Simulation summary

| Compound | Case | Theory | Mean length of its S-Mo bonds to the surface (before the kick) [Å] | Mean S-F bond length within the group (before the kick) [Å] | Total Bader charge of the group (before the kick) [e] | Bader charge of the kicked S (before the kick) [e] | Mean Bader charge of the Mo bonded to it (before the kick) [e] |
|---|---|---|---|---|---|---|---|
| monolayer MoS2 with 1.4 F per nm² added | recoil ejection of SF2 from the surface, SF2 recoiling as a unit along the outward normal, bound to the surface by 3 S–Mo bonds, its S initially 1.35 Å below the uppermost atom, 1.40 nm² supercell at 0 K | DFT (r2SCAN) | 2.44 | 1.71 | -0.69 | 0.54 | 1.11 |